{"compound": "CsNdHgSe3", "space_group": "Cmcm, no. 63", "system": "300 K", "method": "r²SCAN+rVV10", "median phonon group velocity (heat-carrying modes, minimum-κ direction) [km/s]": 0.97, "κ-weighted median phonon lifetime for transport along the least conductive direction [ps]": 17}